DFT results

When inward diffusion of F at the Al-terminated NiAl(100) surface (the most weakly bound atom of an adsorbed layer of 10.6 F atoms/nm² (7 per cell), with the others left on the surface, from its most stable site up to 2.15 Å deep to that 2.15 to 4.3 Å deep) is calculated with RPBE on rescaled rev-vdW-DF2 geometries (remark: not checked against measurements; run without spin, though it may be magnetic; not the effective barrier, as the route passes a lower minimum that would trap the atom), the E_TS − E_IS without zero-point energy is 2.61 eV.

When inward migration of F at Si-terminated C49-TiSi2(021) (axes a < c < b, the most weakly bound atom of an adsorbed layer of 9.8 F atoms/nm² (8 per cell), with the others left on the surface, from its most stable site up to 2.37 Å deep to that 2.37 to 4.73 Å deep) is calculated with RPBE on rescaled rev-vdW-DF2 geometries (remark: not checked against measurements; the real surface would probably be partly covered by its own adatoms; a host atom moved far off its site; metastable, as a structure with a displaced host atom lies lower; the saddle leads to a state with a displaced host atom; not the effective barrier, as the route passes a lower minimum that would trap the atom), the E_TS − E_IS without zero-point energy is 0.21 eV.

When outward hopping of C at the Si termination of Mo3Si(110) (C areal density 1.5 nm⁻², from the energetically preferred site 2.15–4.3 Å below the surface to that in the top 2.15 Å) is calculated with BEEF-vdW on rescaled rev-vdW-DF2 geometries (remark: not checked against measurements; not the effective barrier, as the route passes a lower minimum that would trap the atom), the E_TS − E_IS without zero-point energy is 0.32 eV.

When inward diffusion of H at the Mo(110) surface (the most weakly bound atom of an adsorbed layer of 10.7 H atoms/nm² (6 per cell), with the others left on the surface, from its most stable site up to 2.15 Å deep to that 2.15 to 4.3 Å deep) is calculated with BEEF-vdW on rescaled rev-vdW-DF2 geometries (remark: not checked against measurements; not the effective barrier, as the route passes a lower minimum that would trap the atom), the E_TS − E_IS without zero-point energy is 0.50 eV.

When near-surface O migration away from the bulk at stepped Rh(211) (O areal density 1.4 nm⁻², from the energetically preferred site 2.15–4.3 Å below the surface to that in the top 2.15 Å) is calculated with r2SCAN+rVV10 on rescaled rev-vdW-DF2 geometries (remark: not checked against measurements; the slab may have a lower magnetic state; not the effective barrier, as the route passes a lower minimum that would trap the atom), the E_TS − E_IS without zero-point energy is 1.32 eV.

We ran rev-vdW-DF2 on B out-diffusion at the Si-terminated hex-MoSi2(10-11) surface (1.4 at./nm² of B, subsurface-to-surface migration between the most stable sites, starting depth up to 2.15 Å) (remark: not checked against measurements; not the effective barrier, as the route passes a lower minimum that would trap the atom) and found that its E_TS − E_IS without zero-point energy is 0.76 eV.

We ran r2SCAN+rVV10 on rescaled rev-vdW-DF2 geometries on H out-diffusion at the Ni-terminated δ-Ni2Si(100) surface (axes b < a < c, the most weakly bound atom of an adsorbed layer of 9.6 H atoms/nm² (5 per cell), with the others left on the surface, from its most stable site 2.15 to 4.3 Å deep to that up to 2.15 Å deep) (remark: not checked against measurements; not the effective barrier, as the route passes a lower minimum that would trap the atom) and found that its E_TS − E_IS without zero-point energy is 0.42 eV.

When outward C diffusion at NiSi(111) (Ni/Si termination) (b < a < c, 1.3×10¹⁴ C atoms/cm², outward from the best site 2.15 to 4.3 Å down to the best site in the top 2.15 Å) is calculated with BEEF-vdW on rescaled rev-vdW-DF2 geometries (remark: not checked against measurements; not the effective barrier, as the route passes a lower minimum that would trap the atom), the E_TS − E_IS without zero-point energy is 0.79 eV.

We ran BEEF-vdW on rescaled rev-vdW-DF2 geometries on inward diffusion of O at the Sc-terminated ScSi(010) surface (axes c < a < b, the most weakly bound atom of an adsorbed layer of 10.3 O atoms/nm² (6 per cell), with the others left on the surface, from its most stable site on the surface to that up to 2.15 Å deep) (remark: not checked against measurements; metastable, as a structure with a displaced host atom lies lower; a lower minimum on the outer side makes the barrier from there higher; the saddle leads to a state with another adatom moved; not the effective barrier, as the route passes a lower minimum that would trap the atom) and found that its E_TS − E_IS without zero-point energy is 0.79 eV.

When outward hopping of N at the Al termination of RuAl(100) (least tightly bound of 7 adsorbed N per cell (9.8 per nm²), returning to its most stable surface site from its most stable site up to 2.15 Å below, with the others kept on the surface) is calculated with rev-vdW-DF2 (remark: not checked against measurements; not the effective barrier, as the route passes a lower minimum that would trap the atom), the E_TS − E_IS without zero-point energy is 1.90 eV.

We ran BEEF-vdW on rescaled rev-vdW-DF2 geometries on indiffusion of atomic nitrogen at the cobalt/silicon-terminated CoSi(100) surface (N_ads → N_sub for the weakest-bound of 8 adatoms per cell (10.3 atoms nm⁻²), minimum-energy sites, subsurface site taken within the first 2.15 Å, coadsorbates staying on the surface) (remark: not checked against measurements; metastable, as a structure with another adatom moved lies over 1 eV lower; a whole plane shifted sideways, so it may depend on the slab's size; the saddle leads to a state with a displaced host atom; not the effective barrier, as the route passes a lower minimum that would trap the atom) and found that its E_TS − E_IS without zero-point energy is 0.09 eV.

We ran RPBE on rescaled rev-vdW-DF2 geometries on N out-diffusion at the Si-terminated tetragonal WSi2(112) surface (N areal density 1.2 nm⁻², from the energetically preferred site 2.15–4.3 Å below the surface to that in the top 2.15 Å) (remark: not checked against measurements; not the effective barrier, as the route passes a lower minimum that would trap the atom) and found that its E_TS − E_IS without zero-point energy is 0.41 eV.

We ran RPBE on rescaled rev-vdW-DF2 geometries on outward diffusion of Si at the Al-terminated γ-TiAl(110) surface (indices of the four-atom cell, 1.5 Si atoms/nm², from its most stable site up to 2.15 Å deep to that on the surface) (remark: not checked against measurements; a whole plane shifted sideways, so it may depend on the slab's size; metastable, as a structure with a displaced host atom lies over 1 eV lower; a lower route may have been missed; the saddle leads to a state with a displaced host atom; not the effective barrier, as the route passes a lower minimum that would trap the atom) and found that its E_TS − E_IS without zero-point energy is 0.02 eV.

We ran BEEF-vdW on rescaled rev-vdW-DF2 geometries on outward diffusion of O at the Si-terminated NbSi2(10-12) surface (the most weakly bound atom of an adsorbed layer of 4.9 O atoms/nm² (5 per cell), with the others left on the surface, from its most stable site 2.15 to 4.3 Å deep to that up to 2.15 Å deep) (remark: not checked against measurements; not the effective barrier, as the route passes a lower minimum that would trap the atom) and found that its E_TS − E_IS without zero-point energy is 0.81 eV.

We ran rev-vdW-DF2 on fluorine diffusion from below toward the W(110) surface (F areal density 1.8 nm⁻², from the energetically preferred site 2.15–4.3 Å below the surface to that in the top 2.15 Å) (remark: not checked against measurements; not the effective barrier, as the route passes a lower minimum that would trap the atom) and found that its E_TS − E_IS without zero-point energy is 0.93 eV.

When sulfur diffusion from below toward the Ru(0001) surface (1.7 S nm⁻², emergence from the most stable subsurface site (2.15–4.3 Å deep) to the most stable surface site) is calculated with BEEF-vdW on rescaled rev-vdW-DF2 geometries (remark: not checked against measurements; metastable, as a structure with a displaced host atom lies lower; the saddle leads to a state with a displaced host atom; not the effective barrier, as the route passes a lower minimum that would trap the atom), the E_TS − E_IS without zero-point energy is 0.10 eV.